First-principles data

- amorphous oxide with a metal composition of In:Ga:Zn = 2:1:1, O atom (neighbours Zn at 1.93 Å (which has 4 O), Zn at 1.95 Å (4 O), In at 2.14 Å (6 O), Ga at 2.16 Å (5 O); 3.12 Å from the defect) at an O vacancy (charge 0; the missing O was bonded to 1 Ga and 2 Zn; nearest metals Ga at 1.6 Å, Zn at 1.6 Å, Zn at 2.8 Å, Zn at 3.0 Å and Zn at 3.3 Å), broadening of 1 eV, energy axis shifted so the ZnO peak matches experiment: r2SCAN with half a core hole (remark: not checked against measurements; a learned potential made the glass) maximum cross-section σ_max of the 1st of 2 O K-edge absorption peaks 0.94 Mb, cross section at the 2nd of 2 maxima in the O K-edge NEXAFS 1.04 Mb
- amorphous In-Ga-Zn oxide (In:Ga:Zn = 2:2:1), O atom (neighbours Ga at 1.87 Å (which has 4 O), In at 2.12 Å (5 O), In at 2.15 Å (5 O)), defect-free, quenched sample 2, 1 eV broadening, energy scale calibrated to ZnO's measured peak: LAK with a full core hole on r2SCAN geometries (remark: not checked against measurements; a learned potential made the glass) maximum cross-section σ_max of the 1st of 4 O K-edge absorption peaks 1.10 Mb, cross section at the 2nd of 4 maxima in the O K-edge NEXAFS 0.58 Mb, O K-edge absorption cross section at the 3rd of 4 peaks 0.68 Mb, photoabsorption cross-section σ at O K-edge peak 4 of 4 0.43 Mb
- am-In2O3, O atom (neighbours In at 2.06 Å (which has 5 O), In at 2.07 Å (6 O), In at 2.12 Å (6 O)), pristine structure from quench run 4, 1 eV line broadening, absolute energy scale set by the measured peak of ZnO: r2SCAN with half a core hole (remark: not checked against measurements; a learned potential made the glass) maximum cross-section σ_max of the 1st of 2 O K-edge absorption peaks 1.01 Mb, cross section at the 2nd of 2 maxima in the O K-edge NEXAFS 1.05 Mb
- amorphous In-Ga-Zn oxide (In:Ga:Zn = 5:1:3), O atom (neighbours Zn at 1.97 Å (which has 4 O), Zn at 2.03 Å (4 O), In at 2.14 Å (5 O), In at 2.19 Å (5 O)), defect-free, quenched sample 3, 1 eV broadening, energy scale calibrated to ZnO's measured peak: LAK with a full core hole on r2SCAN geometries (remark: not checked against measurements; a learned potential made the glass) maximum cross-section σ_max of the 1st of 3 O K-edge absorption peaks 1.05 Mb, cross section at the 2nd of 3 maxima in the O K-edge NEXAFS 0.67 Mb, O K-edge absorption cross section at the 3rd of 3 peaks 0.40 Mb
- amorphous In-Ga oxide (In:Ga = 3:1), O atom (neighbours In at 2.09 Å (which has 6 O), In at 2.12 Å (6 O), In at 2.18 Å (6 O), In at 2.31 Å (5 O)), defect-free, quenched sample 1, 1 eV broadening, energy scale calibrated to ZnO's measured peak: LAK with a full core hole on r2SCAN geometries (remark: not checked against measurements; a learned potential made the glass) maximum cross-section σ_max of the 1st of 2 O K-edge absorption peaks 1.22 Mb, cross section at the 2nd of 2 maxima in the O K-edge NEXAFS 0.88 Mb
- amorphous oxide with a metal composition of In:Ga:Zn = 5:1:6, O atom (neighbours In at 2.02 Å (which has 5 O), In at 2.19 Å (6 O), In at 2.20 Å (7 O); 2.93 Å from the defect) at an O vacancy (charge +2; the missing O was bonded to 1 In and 3 Zn; nearest metals Zn at 1.8 Å, Zn at 2.4 Å, Zn at 2.5 Å, Zn at 2.9 Å and In at 3.2 Å), broadening of 1 eV, energy axis shifted so the ZnO peak matches experiment: LAK with a full core hole on r2SCAN geometries (remark: not checked against measurements; a learned potential made the glass) maximum cross-section σ_max of the 1st of 3 O K-edge absorption peaks 0.78 Mb, cross section at the 2nd of 3 maxima in the O K-edge NEXAFS 0.68 Mb, O K-edge absorption cross section at the 3rd of 3 peaks 0.46 Mb
- InGaZnO4 quenched into the amorphous state at 270 K ps⁻¹, O atom (neighbours Ga at 1.83 Å (which has 4 O), In at 2.10 Å (5 O), In at 2.30 Å (5 O)), pristine structure from quench run 3, 1 eV line broadening, absolute energy scale set by the measured peak of ZnO: r2SCAN with half a core hole (remark: not checked against measurements; a learned potential made the glass) maximum cross-section σ_max of the 1st of 3 O K-edge absorption peaks 0.80 Mb, cross section at the 2nd of 3 maxima in the O K-edge NEXAFS 1.12 Mb, O K-edge absorption cross section at the 3rd of 3 peaks 0.79 Mb
- amorphous oxide with a metal composition of In:Ga:Zn = 10:1:1, O atom (neighbours In at 2.11 Å (which has 5 O), In at 2.25 Å (6 O), In at 2.25 Å (5 O), In at 2.30 Å (5 O)), pristine structure from quench run 4, 1 eV line broadening, absolute energy scale set by the measured peak of ZnO: LAK with a full core hole on r2SCAN geometries (remark: not checked against measurements; a learned potential made the glass) maximum cross-section σ_max of the 1st of 3 O K-edge absorption peaks 1.16 Mb, cross section at the 2nd of 3 maxima in the O K-edge NEXAFS 0.78 Mb, O K-edge absorption cross section at the 3rd of 3 peaks 0.57 Mb
- amorphous oxide with a metal composition of In:Ga:Zn = 1:3:6, O atom (neighbours Zn at 1.90 Å (which has 3 O), Zn at 1.96 Å (4 O), Zn at 1.97 Å (4 O), Zn at 2.00 Å (4 O); 2.68 Å from the defect) at an O vacancy (charge +2; the missing O was bonded to 1 In and 2 Zn; nearest metals In at 2.1 Å, Zn at 2.3 Å, Zn at 3.0 Å, Ga at 3.3 Å and Zn at 3.4 Å), broadening of 1 eV, energy axis shifted so the ZnO peak matches experiment: r2SCAN with half a core hole (remark: not checked against measurements; a learned potential made the glass) maximum cross-section σ_max of the 1st of 2 O K-edge absorption peaks 1.18 Mb, cross section at the 2nd of 2 maxima in the O K-edge NEXAFS 0.52 Mb
- amorphous ternary oxide containing indium and zinc in a mole ratio of 1 to 3, O atom (neighbours Zn at 1.88 Å (which has 4 O), Zn at 1.98 Å (4 O), Zn at 2.05 Å (4 O), In at 2.28 Å (6 O)), pristine structure from quench run 3, 1 eV line broadening, absolute energy scale set by the measured peak of ZnO: r2SCAN with half a core hole (remark: not checked against measurements; a learned potential made the glass) maximum cross-section σ_max of the 1st of 4 O K-edge absorption peaks 0.84 Mb, cross section at the 2nd of 4 maxima in the O K-edge NEXAFS 1.11 Mb, O K-edge absorption cross section at the 3rd of 4 peaks 0.51 Mb, photoabsorption cross-section σ at O K-edge peak 4 of 4 0.44 Mb
- am-Ga2O3, O atom (neighbours Ga at 1.95 Å (which has 3 O), Ga at 1.97 Å (5 O), Ga at 2.00 Å (4 O), Ga at 2.10 Å (5 O); 2.22 Å from the defect) at an O vacancy (charge 0; the missing O was bonded to 3 Ga; nearest metals Ga at 1.6 Å, Ga at 1.6 Å, Ga at 1.9 Å, Ga at 3.4 Å and Ga at 3.5 Å), broadening of 1 eV, energy axis shifted so the ZnO peak matches experiment: r2SCAN with half a core hole (remark: not checked against measurements; a learned potential made the glass) maximum cross-section σ_max of the 1st of 5 O K-edge absorption peaks 0.54 Mb, cross section at the 2nd of 5 maxima in the O K-edge NEXAFS 1.07 Mb, O K-edge absorption cross section at the 3rd of 5 peaks 1.11 Mb, photoabsorption cross-section σ at O K-edge peak 4 of 5 0.73 Mb, photoabsorption cross-section σ at O K-edge peak 5 of 5 0.86 Mb
- amorphous oxide with a metal composition of In:Ga:Zn = 1:3:2, O atom (neighbours Zn at 2.00 Å (which has 5 O), Ga at 2.00 Å (5 O), Zn at 2.01 Å (4 O), Zn at 2.04 Å (5 O)), 1 eV broadening applied, energies calibrated with the experimental ZnO peak, for defect-free quenched realization 4 after reorganising to a lower-energy structure: r2SCAN with half a core hole (remark: not checked against measurements; a learned potential made the glass) maximum cross-section σ_max of the 1st of 3 O K-edge absorption peaks 0.99 Mb, cross section at the 2nd of 3 maxima in the O K-edge NEXAFS 0.86 Mb, O K-edge absorption cross section at the 3rd of 3 peaks 1.23 Mb